Computed values

Compound	Case	Method	Remark	E<sub>seg</sub> relative to a substitutional site in bulk NiSi (negative if bound) [eV]
Cu_Ni at the (111) twin boundary of MnP-type NiSi	solute on the Ni site 2.5 Å away from the interface plane, boundary area of 1.14 nm² per solute atom	r²SCAN	not checked against measurements	-0.09
copper substituted on an Ni site at the coincidence interface of Pnma NiSi(010) with Ta-terminated TaN(0001) in the WC structure	substitutional on Ni (1.3 Å from the interface plane, one solute per 1.42 nm²), 5:19 commensurate cells, misorientation 7.4°, TaN strains 3.5% and -3%	r²SCAN	not checked against measurements; an idealized interface, with no sites tried inside the TaN	-0.43